DFT results

HSE06 gives the (100) surface of Sc2O (space group I41/amd) (10.9 Å film) a work function of 2.54 eV.
AM05+U+SOC predicts that F-site O (O_F) (3-fold site) in UCaLiF8 (space group I-4, #82) (x_O = 6.25%) (remark: doubtful) has a net spin moment of the cell of 0.380 μB, a largest spin moment on one atom of 0.395 μB and a largest orbital moment on one atom, in size of 0.509 μB.
r²SCAN+D3(BJ) predicts that Ba4Te3SeS4 (space group Cm) (remark: doubtful: the cell and its end members may not have kept one structure) has an energy of mixing from BaSeS and BaTeS in the Cmcm structure of 2.114 meV/atom.
HSE06 predicts that Al5NiRh2Ru2 (110) (space group P4mm, #99) (8.4 Å thick film) has a work function of 4.80 eV.